First-principles data

We ran transition-state theory on rev-vdW-DF2 with r2SCAN+rVV10's prefactor on a single Si adatom on uncoated AlN(10-10) (remark: the same calculation in r2SCAN+rVV10 missed its lab check on barriers; only a scale, as the barrier is under 3 kT) and found that its hopping rate per path in the easiest direction at 25 °C is 2.1e+11 s⁻¹, its hopping rate per path in the easiest direction at 100 °C is 3.8e+11 s⁻¹, its hopping rate per path in the easiest direction at 250 °C is 7.6e+11 s⁻¹ and its hopping rate per path in the easiest direction at 400 °C is 1.1e+12 s⁻¹.
When substitutional B in diamond cubic silicon (space group Fd-3m) is calculated with HSE06 (remark: not checked against measurements), the highest stable charge q is 0.00 e and the lowest stable defect charge state is -1 e.
We ran optB88-vdW//rev-vdW-DF2 on adsorbed RhH(PF3)2 on Rh(111) (remark: the same calculation in rev-vdW-DF2 missed its lab check; a bond is so stretched that an adsorbate may be little more than its pieces; a ligand is bound by another atom than usual) and found that its formation energy relative to Rh(s), HF(g), PH3(g) and H2(g) is -5.66 eV.
We ran r2SCAN on r2SCAN+rVV10 geometries on one H2 molecule in SiOₓ (amorphous, x = 1.5, cell formula Si44O66) (energetically preferred site in one glass model, centered 3.02 Å from the nearest atom of the unperturbed network, closest approach H–O at 2.67 Å) (remark: not checked against measurements; the glass is a bond-switching model) and found that its gas insertion energy E_ins (w.r.t. the free gas, negative for binding) is -0.06 eV.
When a Zn atom (bonded to 4 O; 2.97 Å from the defect) at interstitial H (charge +1; as a hydroxyl; nearest metals Zn at 2.4 Å, Zn at 2.6 Å, Zn at 2.6 Å, Zn at 3.0 Å and Ga at 3.0 Å) in non-crystalline Ga-Zn oxide of metal composition Ga:Zn = 1:5 is calculated with LAK on r2SCAN geometries (remark: such values missed their lab check; a learned potential made the glass; the sign means little, as η is near 1), the ⁶⁷Zn C_Q is 19.3 MHz.
When an O atom (bonded to 2 Si at 1.63 Å with an angle of 128°; 3.2 Å from the defect's centre; 2.1 Å into the amorphous SiO2 from the interface) at an O dangling bond (backed by one Si) with Cl in place of the O (charge 0; 4.0 Å into the amorphous SiO2 from the interface) in a stack of SiO2 film on the Si(001) substrate is calculated with PBEsol ΔSCF on HSE06 geometries (remark: atoms' shifts narrowly missed their lab check; one small model of the interface), the O 1s core-electron binding energy shift (ΔCEBE), zeroed at the interior average of the amorphous SiO2 film without the defect is -0.56 eV, the O 1s core-level shift in the initial-state approximation, relative to the average for atoms inside the amorphous SiO2 in the absence of the defect is 0.01 eV and the total minus initial-state O 1s BE shift, both measured from the mean line inside the amorphous SiO2 with the defect absent is -0.57 eV.
We ran ωB97M(2)//PBE0-D3(BJ) on the gas-phase reaction BiI3 → BiI2 + I (remark: not checked against measurements) and found that its bond dissociation enthalpy, ΔH_298 is 182.7 kJ mol⁻¹.
We ran PBEsol + Landauer transport on the (101)[010] symmetric tilt grain boundary in θ-CuAl2 (remark: the same calculation in r2SCAN missed its lab check on pure metals' clean boundaries; a lower structure of the clean boundary exists) and found that its specific resistance is 0.639 fΩ m², its mean reflection coefficient for electrons is 39.2 % and its area-normalised Landauer conductance, G/A is 0.6142 ×10¹⁵ S/m².
When an O atom (bonded to 2 In and 1 Ga; to 3 In and 1 Ga without the defect; 2.76 Å from the defect) at an O vacancy (charge 0; the missing O was bonded to 2 In and 1 Ga; nearest metals In at 1.6 Å, In at 1.8 Å, Ga at 2.2 Å, Ga at 3.6 Å and Ga at 3.7 Å) in amorphous In-Ga oxide (In:Ga = 1:1) is calculated with r2SCAN (remark: such values missed their lab check; a learned potential made the glass), the ¹⁷O quadrupolar coupling constant C_Q is 4.85 MHz and the EFG asymmetry parameter η is 0.63.
We ran HSE06 (relaxed in HSE06) on interstitial H in amorphous Ga-Zn oxide (Ga:Zn = 1:1) (162-atom sample no. 5) (remark: a learned potential made the glass; the activation energy is too high, to judge by measurements) and found that its long-range migration barrier from the lowest-energy site, charge state +1 is 1.20 eV.
We ran r2SCAN on an O atom (bonded to 2 In and 2 Ga; 2.61 Å from the defect) at an O vacancy holding one H (charge +1; as H on metal; the missing O was bonded to 1 In, 1 Ga and 1 Zn; nearest metals Ga at 2.0 Å, In at 2.3 Å, Zn at 2.5 Å, Ga at 2.8 Å and Ga at 3.2 Å) in amorphous-phase InGaZnO4 (remark: not checked against measurements; a learned potential made the glass; without the cell's charged background, about 0.2 eV higher per unit of positive charge; with the core hole its sign may differ) and found that its initial-state O 1s core-level shift (CLS) from the mean O binding energy in the defect-free film is 0.65 eV and its initial-state O 1s core-level binding energy shift relative to the same atom in the defect-free structure is 0.02 eV.
When a defect pair of a H interstitial and substitutional Ga on the In site in cubic indium(III) oxide (charge +1, C1 symmetry, local vibrational mode: the 4th highest of 4, mostly of atoms other than the defect's H, in a phonon gap) is calculated with r2SCAN (remark: its lab check passed, but had no case like this), the harmonic frequency is 278 cm^-1.
We ran r2SCAN + Boltzmann transport with a constant mean free path on Pd4Nb5P4 (space group I4/m) (DFT-r2SCAN optimised crystal structure) (remark: this method missed its lab check) and found that its single-band carrier concentration at 295 K from the absolute value of the mean RH is 2.02 ×10²² cm⁻³ and its μH/λ at 295 K (mean free path λ in nm) is 1.33 cm²/Vs.
We ran r2SCAN with HSE06 band edges on a Ni interstitial in t-hafnia (remark: a lower state may be missing) and found that its ZPL energy for hole capture by the +1 charge state is 3.59 eV, its Franck–Condon shift for hole capture at charge +1 is 1.44 eV, its average phonon energy for hole capture in charge state +1 is 47 meV, its Huang–Rhys factor (lower bound) for hole capture in the +1 charge state is 30.6, its crossing-point barrier for nonradiative multiphonon hole capture by the center in charge state +1 is 0.80 eV and its full width at half maximum of the emission band at 300 K for hole capture at charge +1 is 0.72 eV.
We ran RPBE on a single Au adatom on Ru(0001) (remark: the same calculation in r2SCAN+rVV10 missed its lab check on metal adatoms) and found that its E_ads (vs. isolated atom, negative = bound) is -2.755 eV.
We ran rev-vdW-DF2 on r2SCAN+rVV10 geometries on the reaction Si-OH + HF → Si-F + H2O of one molecule with one Si-OH bond in OH-containing amorphous SiO2 (OH/Si molar ratio 1/6, cell composition Si36O75H6) (averaged over 3 representative bonds) (remark: barely checked against measurements; the glass is a bond-switching model; probably about 0.2 eV too low, to judge by coupled cluster on molecules; at some sites a higher saddle may lie on the way) and found that its reaction barrier measured from the free molecule and the empty glass is 0.61 eV and its energy barrier relative to the most stable pre-reaction complex at the bond is 1.07 eV.